First-principles data

Task: estimate the DFT (PBE) result for hexagonal CrLaGe3 in P63/mmc.
Answer: formation energy -0.5 eV/atom